{"formula": "C", "sg": "Fd-3m", "case": "I on C's site, charge +2, 1 unpaired electron", "xc": "r²SCAN", "dNN(I–C) [Å]": 1.91, "bond-stretching force constant k between I and its nearest C neighbor [eV/Å²]": 21.9, "distance from I to each of its 2nd to 3rd closest C neighbors [Å]": 1.92, "k_stretch(I–C) for the 2nd–3rd closest C atoms to I [eV/Å²]": 19.2, "separation between iodine and its 4th closest neighboring carbon atom [Å]": 1.94, "I–C stretching force constant for the 4th nearest C atom [eV/Å²]": 21.8}